PtHg4 (Im-3m, cubic), structure optimized with r2SCAN / r2SCAN with spin–orbit coupling + Boltzmann transport with a constant relaxation time (remark: the same calculation in r2SCAN missed its lab check on Hall coefficients for a constant mean free path) / normal Hall coefficient at 295 K (low field, negative for n-type conduction) 32.5 ×10⁻¹⁰ m³/C
gaseous Zr(CH2SiMe3)Cl3⁺, doublet, rearranged, cation of: trichloro(trimethylsilylmethyl)zirconium / ωB97X-D3(BJ) / minimum Zr-C distance 2.609 Å / minimum Zr-Cl distance 2.287 Å
gaseous Nb(NtBu)Cl, name: (tert-butylimido)chloroniobium / binary-encounter-Bethe (BEB) theory on Hartree-Fock orbitals with an ωB97M-V threshold (remark: not checked against measurements; Hartree-Fock's electronic state may differ from DFT's) / total ionisation cross section σ_ion for 8 eV electrons 0.180 Å² / total ionisation cross section σ_ion for 10 eV electrons 0.608 Å² / total ionisation cross section σ_ion for 12 eV electrons 1.33 Å² / total ionisation cross section σ_ion for 15 eV electrons 3.54 Å² / total ionisation cross section σ_ion for 20 eV electrons 8.21 Å² / total ionisation cross section σ_ion for 30 eV electrons 14.6 Å²
methylated amorphous SiO2 (a model of SiOCH), with 2.8 Si-CH3 and 1.4 OH per nm², carrying the product of O-H* + Ru(EtCp)(dmpd) → O-Ru(EtCp)* + Hdmpd, reaction Ru(EtCp)* + H2 → RuH* + EtCpH, A = 1.45 nm² per cell / rev-vdW-DF2//r2SCAN+rVV10 (remark: not checked against measurements; from a constrained structure, not a true saddle; one patch of a glass that a learned potential made; the precursor's own reaction is doubtful; the slab may have a lower form) / ETS − EIS, with the adsorbed state as initial state (IS) 0.79 eV / apparent barrier (transition state vs. separated reactants) 0.37 eV
a-In-Ga-Zn-O (In:Ga:Zn = 4:2:3) containing an O_i defect, EF = Ec, μ = ½E(O2), O_a–O_b peroxo species when q = 0, r(O_a–In) = 2.11, 2.29 Å, r(O_b–In) = 2.17, 2.21 Å / r²SCAN (remark: a learned potential made the glass; not checked against measurements, and a related check on crystals missed; a single hole may be bound too weakly; one site in one model) / E_f (q = -1) 0.52 eV
AlN(0001) with three NH2 and one NH3 per four outermost Al atoms, one on each, surface N atom (bonded to 2 H and Al, and to B of the adsorbate; donating 3 H bonds to N; 0.2 Å above the adsorbate-free surface's top heavy atom) beside intact adsorbed BCl3, adsorbed at an areal density of 1.00/nm² / HSE06 ΔSCF on r2SCAN+rVV10 geometries (remark: its lab check passed, but had no case like this; the slab has an unscreened polarization field; the slab's own field lowers the top's lines by roughly 0.55 eV against the substrate's) / nitrogen 1s ionisation energy referred to the adsorbate-free surface's vacuum level after calibration against a single measured line 402.74 eV / ΔEB(N 1s) relative to the substrate line 1.98 eV
α-Al2O3 (R-3c), interstitial H next to interstitial H, charge +1, spin 1/2, about C1 symmetry, nucleus: O with 4 Al at 1.88 to 2.01 Å and 1 H at 1.93 Å, 1.93 Å from the atom with the most spin / HSE06 (remark: this charge is never the stable one) / ¹⁷O principal hyperfine coupling constant (smallest in magnitude) -25.2 MHz / oxygen-17 hyperfine interaction tensor eigenvalue with the middle absolute value -25.3 MHz / largest-magnitude principal value of the ¹⁷O hyperfine tensor -59.3 MHz / core-polarization contribution to the ¹⁷O isotropic hyperfine coupling constant 8.64 MHz
orthorhombic Pca2₁ HfO2, film orientation (001), biaxial strain -2%, switching mode uniform, path with polar and spacer layers exchanged / r2SCAN+rVV10 / mean anion displacement relative to the cations 0.602 Å / mean effective charge of an anion over its switching displacement -2.02 e
near-interface Si dangling bond with three Si neighbours in HfO2/SiO2/Si(001), 0.6 Å into the Si from interface 4, the lower (001) face of Si against SiO2, total charge 0, reaction: Si• + H2 → Si-H + H / HISS (remark: one path at one site in one model; the released atom ends up bonded, not free; an end point may not be fully relaxed; the same calculation in HSE06 missed its lab check) / EIS − E(DB⁰) − E(H2, gas) 0.28 eV / energy of the separated products relative to the separated reactants 1.15 eV
antipolar orthorhombic Pbca Hf0.5Zr0.5O2 with cation fractions of 3.12% gadolinium and 3.12% tantalum, stress-free, Hf15Zr15GdTaO64 SQS supercell, one configuration / LDA (remark: not checked against measurements) / relative energy (polar Pca2_1 phase = 0) -16.5 meV per formula unit
antipolar Pbca phase of HfO2 with 6.25% Ce substitution on the cation sublattice, on a (111) polar-phase template at +3% epitaxial strain, in its own energetically favored orientation, one Hf30Ce2O64 quasirandom configuration / r²SCAN (remark: not checked against measurements) / pseudocubic lattice parameter, shortest axis 5.116 Å / intermediate pseudocubic lattice parameter 5.144 Å / longest pseudocubic lattice parameter 5.314 Å
rhombohedral Sb2Te3 (R-3m), Si on Sb's site / DD-RSH-CAM (remark: this method missed its lab check) / maximum stable charge state 0.00 e / lowest stable net charge -1 e
4H-SiC, pair made of a Ge-on-Si substitution and the H interstitial (Ge_Si–H_i), 4H polytype, charge +1, on the Si site with 4 C at 1.89 to 1.90 Å, atom: C with 1 H at 1.11 Å, 3 Si at 1.93 to 2.03 Å and 1 Ge at 2.04 Å, 1.1 Å from the defect / r²SCAN / ground-state Bader charge of C -2.15 e / defect-induced change in the Bader charge on carbon 0.62 e
aqueous species Fe(C2H3N3)(OH)(H2O)4²⁺, octahedral, sextet, ligand bound by 1 ring N, protonated at ring N; ligand, in any protonation state: 1,2,3-triazole / ωB97M-V/SMD//B3LYP-D4 with no outer waters / IAO charge on Fe 1.89 e / intrinsic atomic orbital charge on the 1,2,3-triazole ligand 0.19 e / IAO fragment charge of the hydroxido ligand -0.54 e / mean IAO fragment charge per aquo ligand 0.11 e / IAO charge on the most positive H 0.448 e / spin density condensed to the iron atom 4.30
CoSi2 (Fm-3m, cubic), dissolved Mg, Δμi ≤ 0 and vacancy E_f ≥ 0 as the only bounds on the rich limits, no limits from other compounds / optB86b-vdW on r2SCAN geometries (remark: the same calculation in r2SCAN missed its lab check; this route is in doubt) / equilibrium Ea for Si-vacancy-assisted diffusion from the ground-state site, Co-rich 2.97 eV / activation energy for Si-vacancy-mediated diffusion at equilibrium under Si-rich conditions, referenced to the most stable site 3.64 eV
amorphous In-Ga-Zn oxide (In:Ga:Zn = 1:1:2), O atom (neighbours Zn at 1.94 Å (which has 4 O), In at 2.16 Å (6 O), In at 2.21 Å (4 O), In at 2.22 Å (5 O); 2.89 Å from the defect) at an O vacancy holding two H (charge +1; as H2; the missing O was bonded to 2 In and 2 Zn; nearest metals In at 2.1 Å, Zn at 2.3 Å, In at 2.6 Å, Zn at 3.0 Å and Ga at 3.4 Å) / HSE06 on r2SCAN geometries (remark: not checked against measurements; a learned potential made the glass; it may ionize in a larger cell; this form is never the stable one in HSE06) / ¹⁷O isotropic hyperfine coupling constant -101 MHz / principal ¹⁷O hyperfine coupling constant of smallest magnitude -92.0 MHz / ¹⁷O HFC tensor principal value of intermediate magnitude -92.0 MHz / largest-magnitude principal value of the ¹⁷O hyperfine tensor -119 MHz
the reaction CH3C* → CH3* + C* on Ni(111) / rev-vdW-DF2 (remark: not checked against measurements) / surface reaction energy ΔE, each adsorbate in its own cell 1.00 eV
N_O in amorphous In-Ga-Zn-O (In:Ga:Zn = 3:1:2), fourfold-coordinated O site, originally 1.85 Å from Ga, 2.02 and 2.05 Å from two Zn, 2.11 Å from In / r²SCAN (remark: a learned potential made the glass; not checked against measurements, and a related check on crystals missed; a single hole may be bound too weakly; one site in one model) / Ec − ε(−1/0) 0.37 eV / ε(−1/0) − Ev 0.70 eV
delta-WC / r²SCAN (remark: not checked against measurements) / ρ₀λ product along a (constant mean free path approximation) 26.7 ×10⁻¹⁶ Ω m² / ρ₀λ product along c (constant mean free path approximation) 31.3 ×10⁻¹⁶ Ω m² / (ρ₀λ)_avg, average over transport directions, constant mean free path 28.1 ×10⁻¹⁶ Ω m²
reaction of adsorbed cyclo[C(CHCH2)CHCHCHCH] with adsorbed O to adsorbed cyclo[C(CHCH)CHCHCHCH] and OH on Ru(10-11) / r2SCAN+rVV10//rev-vdW-DF2 (remark: not checked against measurements) / surface reaction energy ΔE, each adsorbate in its own cell 0.24 eV
otherwise H-covered Si(110), reaction Ge2H5* → GeH* + GeH4(g) (elimination from an adsorbed fragment; the group's GeH3 leaves with one of its own H atoms) at two bonded surface atoms (Si-Ge2H5 and Si-H), 1.25 nm² cell / rev-vdW-DF2//r2SCAN+rVV10 (remark: not checked against measurements) / activation barrier 1.43 eV / backward barrier from the adsorbed products 0.28 eV / ΔE‡_overall, largest rise from any state to a subsequent one, desorption step included 1.43 eV
TiSi2 (Cmcm, orthorhombic), O interstitial (O_i), most favorable position, O surrounded by 2 Si and 2 Ti atoms / r²SCAN (remark: rough, from a coarse k-mesh) / relaxation volume ΔV_rel 10.2 Å^3
bare W(110), reaction HfCp(NMe2)3 → C11H22HfN3* + H* (by C-H scission; HfCp(NMe2)3 = (cyclopentadienyl)tris(dimethylamido)hafnium) at a full inhibitor layer of aniline (bound by aniline → C6H6N* + ½ H2; 2.0 per nm²), 1.48 nm² cell, gas at 10 Pa / transition-state theory on optB88-vdW//r2SCAN+rVV10 (remark: not checked against measurements; assumes that the H is carried off; its electronic state is in doubt; with estimated vibrations) / log10 of net reaction events per site per second at 150 °C, disregarding competing reactions -0.6 / log10 of net reaction events per site per second at 250 °C, disregarding competing reactions -1.8 / log10 of net reaction events per site per second at 350 °C, disregarding competing reactions -2.7
a-In-Zn-O (cation ratio In:Zn = 1:3), In atom (neighbours O at 2.05, 2.07, 2.12, 2.28 and 2.29 Å; nearest metal Zn at 3.07 Å; 4.7 Å from the defect) at an O vacancy (charge +1; the missing O was bonded to 4 Zn; nearest metals Zn at 1.7 Å, Zn at 2.0 Å, Zn at 2.4 Å, Zn at 2.5 Å and Zn at 3.4 Å) / r²SCAN (remark: a learned potential made the glass; this form is never the stable one in HSE06) / local s spin magnetization inside the PAW sphere 0.005 electrons / p contribution to the atom's net spin in its projector augmented-wave (PAW) sphere 0.003 electrons / d-orbital spin population in the atom's PAW sphere 0.001 electrons
a-Al2O3/β-Ga2O3(-201), Al atom (bonded to 4 O at 1.74 to 1.79 Å; 3.5 Å from the defect's centre; 3.7 Å into the amorphous Al2O3 from the interface) at an O vacancy (charge +2; 5.4 Å into the amorphous Al2O3 from the interface) in a stack / r2SCAN ΔSCF on HSE06 geometries (remark: atoms' shifts narrowly missed their lab check; one small model of the interface; the glass has partly ordered; includes a wider rearrangement of the stack; atoms move off their sites; the frozen core made Al's shifts 12% off in test molecules) / XPS binding-energy shift of Al 2p from the same atom's defect-free value 0.40 eV
gas-phase dissociation RuCp(CO)⁺ → RuCp + CO⁺ / ωB97M-V//ωB97X-D3(BJ) (remark: not checked against measurements) / D(0 K) 9.97 eV
hydroxylated monoclinic ZrO2(-111), with 4.5 bridging OH per nm², reaction O-Zr(NMe2)3* → O-Zr(NMe2)(NMeCH2)* + HNMe2 (hydrogen transfer between ligands; following O-H* + Zr(NMe2)4 → O-Zr(NMe2)3* + HNMe2; the grafted Zr is bonded to two O of the surface), 1.33 nm² cell / transition-state theory on r2SCAN+rVV10 (remark: not checked against measurements; the products lie above the transition state) / log10 k (k in s⁻¹) at 100 °C -7.4 / log10 k (k in s⁻¹) at 200 °C -3.2 / log10 k (k in s⁻¹) at 300 °C -0.4 / log10 k (k in s⁻¹) at 400 °C 1.5
interstitial H in non-crystalline In-Zn oxide of metal ratio In:Zn = 1:5, N = 150 atoms, sample 5 / HSE06 (relaxed in HSE06) (remark: a learned potential made the glass; not checked against measurements; the RPA puts such levels lower in energy) / energy below the CB edge at which the formation energies of the most stable +1 site and the most stable -1 site cross (hydride only for charge -1) -0.87 eV / defect level +1/-1 below EC (positive = below the CBM), with each charge state at its minimum-energy site -0.71 eV
Al3Sc (Pm-3m, cubic), B interstitial (B_i), lowest-energy site, B coordinated by 4 Al and 2 Sc, referenced to α-rhombohedral B / PBEsol on rescaled r2SCAN geometries (remark: not checked against measurements) / energy of solution ΔE_sol (ZPE not included) 1.57 eV
LaOs2B2 (Fddd, orthorhombic), r²SCAN geometry, a < b < c setting / PBEsol / average Fermi velocity 3.99 ×10⁵ m/s
ZnO, Ag-on-Zn substitution (AgZn), charge +1, spin 1, about Cs symmetry, nucleus: O with 3 Zn at 2.02 Å and 1 Ag at 2.13 Å, 2.13 Å from the atom with the most spin, mean of 2 alike / r2SCAN on HSE06 geometries (remark: in a test radical the isotropic part was over 25% off the all-electron value) / Fermi contact hyperfine coupling a_iso of ¹⁷O -29.1 MHz / oxygen-17 anisotropic hyperfine constant b, defined by A∥ = a + 2b -22.2 MHz
Al/F co-doped o-HfO2 (nonpolar Pbcn, Al on 6.25% of cation sites, F on 3.12% of anion sites), stress-free, Hf30Al2O62F2 SQS supercell, one configuration / r²SCAN (remark: not checked against measurements) / pseudocubic lattice parameter, shortest axis 4.882 Å / intermediate pseudocubic lattice parameter 5.192 Å / longest pseudocubic lattice parameter 5.709 Å